DFT results

With DFT-HSE06, we obtain for Mg2Ag4SnGeSe8 in C2 a harmonic average of the effective mass of holes over crystal directions of 0.405 mₑ and a median optical excitation energy of 5.553 eV.
With DFT-PBEsol, we obtain for a (110) slab of CaC4O4 (calcium squarate) in I41/amd, No. 141 (4.9 Å film) an electron affinity of 3.29 eV.
With DFT-r2SCAN, we obtain for a (100) slab of Ca2Ag3In2 in C2/m, No. 12 (5.1 Å film) a surface energy γ of 0.70 J/m2.
With DFT-HSE06, we obtain for the (100) surface of RbLiCl2 in Cmcm (6.1 Å film) an electron affinity of 1.39 eV.
Calculations on C substituting for B in Sc3TlB in R-3m (1 in 7) with rev-vdW-DF2 yield a DOS within ~0.4 eV of E_F of 0.918 states/eV per atom.
Calculations on a (100) slab of CrB-type YGe (10.6 Å film) with r2SCAN+rVV10 yield a calculated E_g of 0.00 eV. Experimentally, bulk YGe (Cmcm) has a band gap of 0 eV (metallic, no gap).
Calculations on a (100) slab of Hf5N4 in I4/m, No. 87 (14.2 Å film) with r2SCAN+D3(BJ) (remark: doubtful: it includes the strain energy of another functional's geometry) yield a surface energy γ of 2.65 J/m2.
With DFT (LDA), we obtain for a (110) slab of Rb2IrO2F4 in C2/m, No. 12 (15.5 Å film) an E_vac − E_F of 4.04 eV.
Calculations on ordered AlP0.5Sb0.5 in Pmn21, No. 31 with DFT-r2SCAN yield a Hill-averaged shear modulus G_H of 39.34 GPa, a Hill-averaged Young's modulus of 99.27 GPa, a ν (Hill average) of 0.262, an empirically predicted hardness H_V of 5.941 GPa, a longitudinal acoustic velocity (polycrystalline average) of 5.911 km/s and a polycrystalline transverse sound velocity of 3.359 km/s.
With DFT-r2SCAN, we obtain for O substituting for N (site 3 of 3) in Ga4Al2N5P in R3 (1 in 10) a net spin magnetization integrated over the cell of 0.968 μB and a largest on-site spin moment of 0.137 μB.
Calculations on a (10-11) slab of HfZr2 in P6/mmm, No. 191 (10.0 Å film) with HSE12s+SOC (remark: doubtful: it includes the strain energy of another functional's geometry) yield a surface energy γ of 2.00 J/m2.
With DFT-PBEsol, we obtain for a (010)-oriented film of Y2Ni2Sn (about 11 Å thick, with Pt for the outermost Ni) a calculated E_g of 0.00 eV.
With MGGAC, we obtain for a two-dimensional structure of Hf2ZrS4Se2 in C2, No. 5 (2 layers) an ionization potential (IP) of 6.83 eV.
Calculations on neutral interstitial O in Y2ZrN3 in I4/mmm, No. 139 (30-atom cell) with DFT-r2SCAN yield a DOS within ~0.4 eV of E_F of 0.135 states/eV per atom.
Calculations on Y2Ge2O7 in P43212 with DFT-HSE06 yield an elastic constant C44 of 44.79 GPa, a ν (Hill average) of 0.313, a longitudinal acoustic velocity (polycrystalline average) of 6.773 km/s, a polycrystalline transverse sound velocity of 3.536 km/s and a Debye temperature from elastic constants of 499.9 K.
Calculations on the (010) surface of Ni2GaS3 in Cc (16.2 Å film) with DFT-HSE06 yield a DOS within ~0.2 eV of E_F of 0.417 states/eV per atom.
With TM, we obtain for Mg5Zn3 in C2/m (remark: doubtful) a DOS within ~0.4 eV of E_F of 0.319 states/eV per atom.
With DFT-r2SCAN, we obtain for In substituting for Ga in Ga2SiS in I-42d (1 in 20) an a-axis lattice constant of 5.556 Å, a lattice parameter c of 11.29 Å, an average distance from the impurity site to the 4 nearest atoms of 2.566 Å and a change in average atomic volume of 1.202 %.
With DFT-HSE06, we obtain for Bi replacing Ta in cubic pyrochlore calcium pyrotantalate (1 in 8) (remark: doubtful) a calculated width of the largest electronic gap close to E_F of 2.175 eV.
With DFT-HSE06, we obtain for C replacing N (site 1 of 4) in Hf3Ti4N7 in R-3m, No. 166 (14.3% C) a DOS within ~0.4 eV of E_F of 0.280 states/eV per atom.
With DFT-HSE06, we obtain for UCoO4 in Imma a calculated width of the largest electronic gap close to E_F of 2.187 eV, a calculated E_LUMO − E_HOMO of 2.187 eV and a largest on-site spin moment of 2.516 μB.
With DFT-r2SCAN, we obtain for a (11-20) slab of Ga2AlB2As5 in R3m, No. 160 (7.5 Å film) an ionization potential (IP) of 5.32 eV.
With DFT-PBEsol, we obtain for the (10-10) surface of Ti2Si in P-62m (11.8 Å film) a DOS within ~0.2 eV of E_F of 0.960 states/eV per atom.
Calculations on the (100) surface of CaNiCN in P4/nmm (6.8 Å film) with DFT (LDA) (remark: doubtful: it includes the strain energy of another functional's geometry) yield a surface energy γ of 1.73 J/m2.
With r2SCAN+rVV10, we obtain for a (100) slab of Ni5Ge in C2/m, No. 12 (11.0 Å film) a DOS within ~0.2 eV of E_F of 0.897 states/eV per atom, an electron spin polarization in an energy window around E_F of -57.04 % and a largest on-site spin moment of 0.605 μB.
With DFT-PBEsol, we obtain for Ba2SrInGaSn2 in P1, No. 1 a formation energy per atom of -0.62 eV/atom.
Calculations on In replacing Al (site 1 of 3) in TiRu6Al5 in C2/m, No. 12 (1 in 15) with DFT-r2SCAN yield a substitution energy E_sub of 1.93 eV.
Calculations on Sn substituting for Si in Ti5Si3 in P63/mcm (1 in 12) with DFT-PBEsol yield a substitution energy E_sub of 1.45 eV.
Calculations on Ti2MoWAg6Al6 in Fmmm, No. 69 with DFT-PBEsol yield a crystallographic density D_x of 7.731 g/cm^3, a mean distance to the closest neighbouring atom of 2.745 Å, an a-axis lattice constant of 7.976 Å, a length of lattice vector b of 8.211 Å, a lattice parameter c of 15.54 Å and an average nearest-neighbor distance around Mo (CN = 12) of 2.803 Å.
Calculations on a (100)-oriented film of CsHSe (about 10 Å thick (on the ordered crystal's own axes), with Tl for the outermost Cs) with DFT-PBEsol yield a calculated E_g of 2.14 eV.
With SOGGA11, we obtain for Mg6LaCu2 in P4/mmm a DOS within ~0.4 eV of E_F of 0.582 states/eV per atom.
With DFT-HSE06, we obtain for a (100) slab of famatinite-type In0.25Ga0.75N (9.3 Å film) an ionization potential (IP) of 4.74 eV.